{"formula": "La2ScAlO6", "sg": "P-6m2, hexagonal", "xc": "DFT-PBEsol", "remark": "doubtful: it includes the strain energy of another functional's geometry", "enthalpy of formation [eV per atom]": -3.30}
{"formula": "ScHf2V", "sg": "Pmm2, orthorhombic", "xc": "PET-OMat-S (machine-learned potential)", "enthalpy of formation [eV per atom]": 0.22}